Calculated properties

## In/Al(110) (single adatom)
transition-state theory on PBEsol with r²SCAN+rVV10's prefactor results
remark: the same calculation in r2SCAN+rVV10 missed its lab check on barriers; the prefactor is assumed, and may be tenfold off
exchange rate per path with a surface atom at 25 °C: 820 s⁻¹
exchange rate per path with a surface atom at 100 °C: 62000 s⁻¹
exchange rate per path with a surface atom at 250 °C: 8.6e+06 s⁻¹
exchange rate per path with a surface atom at 400 °C: 1.3e+08 s⁻¹

## Ru(0001), with a quarter layer of O in hcp hollows (2×2), band of the antisymmetric Ru-C stretch of CH bonded to two C and Ru (mixed with the skeletal bend at CH bonded to two C and Ru; the higher in wavenumber of 2 such; one mode per cell) at the reacting site after the step RuCp2 → C10H9Ru* + H* (RuCp2 dissociates at a C-H bond of a ring), 1.0 nm² surface cell
r²SCAN+rVV10 results
remark: the product may have lower forms
mean length of the bonds involved in the stretch: 2.171 Å
Cartesian force constant of the bonded pair projected onto the bond axis: 6.4 eV/Å²
assigned motion's contribution to the vibrational band: 48 %

## aqueous Ga-N scission with the HF/H$_3$O⁺ pair as the etchant (Ga(OH)F(H$_2$O)-NHGa(OH)$_2$(H$_2$O) cluster for GaN), reactants plus 3 explicit H2O, preformed etchant complex conc. 1 M, incoming group attaches to the metal first
PBE0-D3(BJ)/SMD//B3LYP-D4 results
remark: this method missed its lab check; the change with temperature is unreliable; the metal has fewer neighbors than in many solids, so may react far more easily than its film; the metal may hold too few waters; ωB97M-V's barriers on metals are below measured ones; forms with a further bridge, which can be much lower, were left out
log₁₀(k$_{TST}$/s⁻¹) per bond (80 °C, [preassociated etchant] = 1 M): 0.6

## orthorhombic HfO$_2$ (hafnia) (space group Pca2$_1$), Fe$_{i}$
HSE06 hybrid DFT results
remark: a lower state may be missing; less sure for a partly filled d or f shell; the host's gap may be too narrow; this method missed its lab check
(3+/4+) level relative to the valence band maximum: 0.99 eV
(3+/4+) level's depth below the conduction band minimum: 5.11 eV
(2+/3+) level relative to the valence band maximum: 2.03 eV
(2+/3+) level's depth below the conduction band minimum: 4.06 eV
(1+/2+) level relative to the valence band maximum: 3.21 eV
(1+/2+) level's depth below the conduction band minimum: 2.89 eV

## rhombohedral perovskite LAO, Ga hopping between interstitial positions, path: the lowest for long-range travel along one line, charge +3
r2SCAN meta-GGA results
remark: rough, as the host's stress is far from linear; a rival form or path lies close; not checked against measurements
activation volume for migration (positive when the barrier increases with pressure): 5.7 Å³
biaxial strain sensitivity of the activation energy for migration, (001) plane, tension positive: -253 meV/%
lower limit over orientations of the slope of hopping barrier versus tensile strain, uniaxial loading along [100]: -302 meV/%
max. dE_m/dε over orientations (uniaxial stress ∥ [100], tensile ε > 0): 120 meV/%

## Si (silicon), Pt$_{Si}$-Sn$_{Si}$ associate, charge 0, atom: Sn with 3 Si at 2.56 Å and 1 Pt at 2.58 Å, part of the defect
HSE06 ΔSCF on r²SCAN geometries results
remark: such values missed their lab check, which had only other elements; the ground state's spin is unsure; one k-point can split like atoms by about 0.3 eV
Sn 3d core-level binding energy shift relative to substitutional Sn on the Si site in charge state 0: 0.32 eV

## GaF3(01-12) at its sixfold site, ligand transfer F* + Hacac → acac* + HF, which hands acac to a top Ga atom (originally bonded to 6 F), 2.01 nm² cell
ωB97M-V//r²SCAN+rVV10 results
remark: not checked against measurements
reactant adsorption energy before reaction (negative means binding): -2.22 eV
E$_{rxn}$, isolated reactants to isolated products: -1.33 eV

## amorphous gallium zinc oxide with an atomic Ga:Zn ratio of 1:1, Zn atom (bonded to 4 O and 1 H; to 4 O without the defect; 1.90 Å from the defect) at an O vacancy holding one H (charge -1; as H on metal; the missing O was bonded to 2 Ga and 2 Zn; nearest metals Ga at 1.1 Å, Ga at 1.7 Å, Zn at 2.3 Å, Zn at 2.4 Å and Zn at 3.5 Å)
LAK on r²SCAN geometries results
remark: such values missed their lab check; a learned potential made the glass; metals trap two of the electrons
zinc-67 quadrupolar coupling C_Q: 11.2 MHz

## bare (0001) β-Si$_3$N$_4$, C atom (in C8H12Pt; bonded to H, 2 C and Pt) of reacted Pt(MeCp)Me3 (split into C9H15Pt (on N and Si) and H (on N)), adsorption density 0.67 nm⁻²
PBEsol ΔSCF on r²SCAN+rVV10 geometries results
remark: its lab check passed, but had no case like this; the surface is metastable, as it has a lower form; other products may be lower; less sure, as electrons probably drifted into a level that the hole pulls down
C 1s BE (vs. E$_{vac}$ of the adsorbate-free surface, one-point calibration to experiment): 291.30 eV

## α-quartz silicon dioxide, v$_{O}$-H$_{i}$ associate, spin state with total moment 0 μB for defect charge +3 and 1 μB for defect charge +2
r2SCAN meta-GGA results
remark: one charge is never the lowest (negative U); the pair isn't bound at some charges; an unsure charge correction; such barriers missed their lab check, and real ones can be far lower
classical hole capture barrier at charge +2 from the configuration coordinate diagram: 0.02 eV

## gaseous ZrF(OH)3, name: fluorotrihydroxozirconium
G0W0@ωB97X-D3(BJ)//ωB97X-D3(BJ) results
remark: not checked against measurements
E$_B$ of occupied level 7 (numbered from the HOMO, degenerate levels grouped): 30.2 eV
E$_B$ of occupied level 8 (numbered from the HOMO, degenerate levels grouped): 34.3 eV
E$_B$ of occupied level 9 (numbered from the HOMO, degenerate levels grouped): 38.4 eV
E$_B$ of occupied level 10 (numbered from the HOMO, degenerate levels grouped): 38.8 eV

## OH/H-terminated Ge(100)-(2×1) (one of each per dimer, all OH on the same side of the dimer row), Si atom (in Cl5Si2; bonded to 3 Cl and Si) of the adsorbed product of the step O-H* + Si2Cl6 → O-Si(SiCl3)Cl2* + HCl (SiCl3 = trichlorosilyl), adsorption density 0.78 nm⁻²
r²SCAN+rVV10 results
remark: the product may have lower forms
smallest bond length d(Si–Cl): 2.03 Å
largest bonded Si–Cl distance: 2.06 Å
length of the Si–Si bond: 2.32 Å
Δz above the uppermost heavy atom of the adsorbate-free surface: 2.7 Å